Calculations on hexagonal Sc2BiTe in P6_3/mmc with r2SCAN yield a B0 of 66 GPa.

Calculations on Ba3Al2Ge3 in P-62m with r2SCAN yield a B0 of 36 GPa.

Calculations on tetragonal FeVSbO6 in P4_2nm with r2SCAN+U+rVV10 yield a B0 of 231 GPa.

Calculations on tetragonal Ga4SnSb2Te in I-42m with r2SCAN yield a B0 of 48 GPa.